- ordered In0.875Ga0.125Sb [#115], uniaxial strain ∥ [110]: -1.6%: r²SCAN average Poisson strain 0.583 %
- GdGa2 [#191], uniaxial strain ∥ [1-100]: +2%: GGA-PBEsol average Poisson strain -0.572 %
- Ti2W7 [#164], uniaxial strain ∥ [1-100]: +2.4%: r²SCAN average Poisson strain -0.843 %
- Sn3CGe2 [#115], uniaxial strain ∥ [001]: +0.75%: r²SCAN average Poisson strain -0.227 %
- Ti8Al4CN3 [#164], uniaxial strain ∥ [1-100]: -1%: r²SCAN average Poisson strain 0.197 %
- Sr2RuFeO6 [#12], uniaxial strain ∥ [100]: -0.5%: HSE average Poisson strain 0.132 %
- InGa6N7 [R3m], -1.5% uniaxial strain along [1-100]: r²SCAN average Poisson strain 0.393 %
- Ti3NiS6 [#148], uniaxial strain ∥ [1-100]: +3%: r²SCAN average Poisson strain -0.622 %
- Be2HgZn2Se5 [#160], uniaxial strain ∥ [11-20]: +1.5%: r²SCAN average Poisson strain -0.424 %
- Nb2Mo5 [#139], uniaxial strain ∥ [110]: -0.8%: r²SCAN average Poisson strain 0.276 %
- O3-NaCoO2 [R-3m], +1% uniaxial strain along [1-100]: GGA-PBEsol average Poisson strain -0.248 %
- GdCuSTe [#166], uniaxial strain ∥ [0001]: +1%: GGA-PBEsol average Poisson strain -0.333 %
- epsilon-tellurium tetraiodide, uniaxial strain ∥ [001]: +2.25%: r2SCAN+D3(BJ) average Poisson strain -0.529 %
- NpCl3 [P63/m], +1% uniaxial strain along [0001]: GGA-PBEsol average Poisson strain -0.413 %
- ordered In0.625Ga0.375Se [#156], uniaxial strain ∥ [11-20]: +2%: r2SCAN+D3(BJ) average Poisson strain -0.514 %
- ordered Hf0.5Ti1.5N [#99], uniaxial strain ∥ [001]: +1.5%: r²SCAN average Poisson strain -0.377 %
- Ti4Mn3Fe [#139], uniaxial strain ∥ [001]: +0.8%: r²SCAN average Poisson strain -0.189 %
- chalcopyrite silver aluminum selenide, uniaxial strain ∥ [110]: -0.8%: HSE average Poisson strain 0.288 %
- Zr2Mo2CrC5 [#160], uniaxial strain ∥ [0001]: -1%: r²SCAN average Poisson strain 0.249 %
- 1T-HfSe2 [P-3m1], +3% uniaxial strain along [1-100]: HSE06+D3 average Poisson strain -0.471 %
- W3Se2Te4 [#156], uniaxial strain ∥ [1-100]: +0.8%: r2SCAN+rVV10 average Poisson strain -0.147 %
- tantalum phosphide (TaP) [#109], uniaxial strain ∥ [001]: +1%: r²SCAN average Poisson strain -0.251 %
- hcp ruthenium [#194], uniaxial strain ∥ [11-20]: +0.75%: r²SCAN average Poisson strain -0.172 %
- NiTi [#157], uniaxial strain ∥ [0001]: -1%: GGA-PBEsol average Poisson strain 0.395 %
- WMo2TiSe8 [P3m1], +3.6% uniaxial strain along [11-20]: r2SCAN+D3(BJ) average Poisson strain -0.786 %
- Hf4CoP [#124], uniaxial strain ∥ [001]: -1.5%: r²SCAN average Poisson strain 0.351 %
- CuCNS [P63mc], -3% uniaxial strain along [11-20]: HSE average Poisson strain 0.901 %
- Mn6BGe2 [P-62m], +1.5% uniaxial strain along [11-20]: r²SCAN average Poisson strain -0.378 %
- Sc3As2Se [#164], uniaxial strain ∥ [11-20]: +0.5%: r²SCAN average Poisson strain -0.121 %
- Pt3S2Se2Te2 [#156], uniaxial strain ∥ [11-20]: +1.5%: r2SCAN+rVV10 average Poisson strain -0.975 %
- NbW3Se7Te [#156], uniaxial strain ∥ [1-100]: +3%: r2SCAN+D3(BJ) average Poisson strain -0.684 %
- tetragonal molybdenum monoboride, uniaxial strain ∥ [001]: +2%: r²SCAN average Poisson strain -0.472 %